| Formula | Symmetry | Method | Density of states within about 0.2 eV of the Fermi level [states/eV per atom] | Spin polarisation near the Fermi level [%] | Largest spin moment on one atom [μB] |
|---|---|---|---|---|---|
| CrCu8 | I4/mmm | r²SCAN | 0.326 | -7.06 | 3.553 |